Computed values

Pca2_1 Hf0.5Zr0.5O2 (001) slab in vacuum (6 cation layers), polar along c, Hf and Zr ordered in alternate layers, positive face with 2 adsorbed H2O minus 1 H⁺, negative face with 2 adsorbed H2O plus 1 H⁺, all per 26 Å² | PBEsol on r2SCAN+rVV10 geometries (remark: not checked against measurements; sensitive to the arrangement of H) | vacuum level at the polarization's positive face minus that at its negative face 0.48 eV
Pca2_1 ZrO2 (111) slab in vacuum (2 cation layers), polarization along c, 1 OH⁻ adsorbed on the positive surface and 1 H⁺ on the negative surface per 46 Å² cell | HSE06 on r2SCAN+rVV10 geometries (remark: not checked against measurements; sensitive to the arrangement of H) | vacuum level at the polarization's positive face minus that at its negative face 0.34 eV | change in ionisation energy from the bare film (from the bulk band edge, mean of both faces) -0.55 eV